Calculated properties

Within r2SCAN, a substitutional bismuth impurity at the indium site in ordered In<sub>0.5</sub>Al<sub>0.5</sub>P [P-4m2, #115] is found to have a nearest-neighbour distance d<sub>NN</sub> of Bi (neighbour: P), charge +2 of 2.62 Å, a bismuth displacement from the lattice site in the +2 charge state of 0.01 Å, a nearest-neighbour distance d<sub>NN</sub> of Bi (neighbour: P), charge +1 of 2.69 Å, a bismuth displacement from the lattice site in the +1 charge state of 0.01 Å, a nearest-neighbour distance d<sub>NN</sub> of Bi (neighbour: P), charge 0 of 2.74 Å and a bismuth displacement from the lattice site in the 0 charge state of 0.02 Å.

Within r²SCAN on HSE06 geometries, a substitutional carbon impurity at the aluminum site adjacent to a substitutional magnesium impurity at the aluminum site in α-alumina [R-3c, #167] (+1 charge state, S = 1/2, symmetry close to C1) is found to have a sum of Al atomic spin populations of -0.01 electrons, a sum of C atomic spin populations of 0.00 electrons, a sum of Mg atomic spin populations of 0.00 electrons and a sum of O atomic spin populations of 1.01 electrons.

R3m-phase InGaZnO<sub>4</sub> doped on the Ga site at Ta/(Ta + Ga) = 11.1 at.% (1.4×10²¹ Ta atoms/cm³) (crystalline, Ga and Zn in distinct layers, ordered neutral dopants, lattice constants fixed at pristine r2SCAN values, dopant site symmetry m, SOC neglected) was studied in TASK on r²SCAN geometries (remark: the same calculation in HSE06 missed its lab check; another form is close in energy, and other methods may prefer it), where its theoretical dopant-induced band-gap change ΔE<sub>g</sub> between host-derived band edges equals 0.023 eV.

the decomposition of SiHCl* into SiCl* and H* over Si/Ti-terminated TiSi<sub>2</sub>(131) in the C54 phase (lattice constants ordered a < b < c) was studied in optB88-vdW//rev-vdW-DF2 (remark: the same calculation in rev-vdW-DF2 missed its lab check; further bonds break past the saddle), where its forward barrier E<sub>a</sub>,fwd, referenced to the adsorbed reactant equals 0.38 eV.